Simulation summary

Q: What does r2SCAN+SOC give for Ti₄Pd₄Zn(001) in I4/mmm, tetragonal (7.6 Å slab) (remark: doubtful: it includes the strain energy of another functional's geometry)?
A: The surface energy is 1.91 J/m2.

Task: estimate the DFT-HSE06 result for the (100) surface of Ta3Nb2Fe in Cmmm (9.0 Å film) (remark: doubtful: it includes the strain energy of another functional's geometry).
Answer: surface energy 2.29 J/m2

Q: What does DFT-PBEsol give for the (11-20) surface of Mg4Pt2PdAg in R-3m (9.0 Å film)?
A: The surface energy is 1.21 J/m2.

Q: What does DFT-HSE06 give for AuSn₂(001) in C2/c, monoclinic (6.4 Å slab) (remark: doubtful: it includes the strain energy of another functional's geometry)?
A: The surface energy is 0.55 J/m2.

Q: What does DFT-r2SCAN give for SrZnGa₂(001) in Cmcm, orthorhombic (10.1 Å slab)?
A: The surface energy is 0.95 J/m2.

Q: What does DFT-HSE06 give for the (100) surface of CaPd2PAs in I4mm (6.3 Å film) (remark: doubtful: it includes the strain energy of another functional's geometry)?
A: The surface energy is 0.93 J/m2.

Q: What does DFT-HSE06 give for Hf₃Rh₂NiGa₃(101̄0) in P6̄2m, hexagonal (18.4 Å slab) (remark: doubtful: it includes the strain energy of another functional's geometry)?
A: The surface energy is 2.24 J/m2.

Task: estimate the DFT (LDA) result for ScHfIrCo(110) in F4̄3m, cubic (9.0 Å slab) (remark: doubtful: it includes the strain energy of another functional's geometry).
Answer: surface energy 2.15 J/m2

Task: estimate the DFT-PBEsol result for ZrGaSe(100) in P4/nmm, tetragonal (7.3 Å slab).
Answer: surface energy 1.45 J/m2

Task: estimate the EAM (force field) result for Ag₃Al(001) in C2/c, monoclinic (9.4 Å slab).
Answer: surface energy 0.94 J/m2

Q: What does DFT-HSE06 give for Mn₂AgAl₃(101) in P4/mmm, tetragonal (10.7 Å slab) (remark: doubtful: it includes the strain energy of another functional's geometry)?
A: The surface energy is 1.12 J/m2.

Q: What does DFT (LDA) give for the (100) surface of LaPdNiSb2 in P4/nmm (6.8 Å film) (remark: doubtful: it includes the strain energy of another functional's geometry)?
A: The surface energy is 1.12 J/m2.

Task: estimate the PET-OMAD-S (machine-learned potential) result for the (010) surface of Ca2ZrSnS6 in P21/c (14.0 Å film).
Answer: surface energy 0.58 J/m2

Task: estimate the DFT-HSE06 result for MnRuNiGa(110) in F4̄3m, cubic (6.2 Å slab) (remark: doubtful: it includes the strain energy of another functional's geometry).
Answer: surface energy 1.88 J/m2

Task: estimate the MACE-MPA-0 (machine-learned potential) result for the (100) surface of CeCu2Si2 in I4/mmm (4.0 Å film).
Answer: surface energy 1.40 J/m2

Q: What does PET-OMat-S (machine-learned potential) give for ZrNiB₄(110) in Cmmm, orthorhombic (11.2 Å slab)?
A: The surface energy is 2.94 J/m2.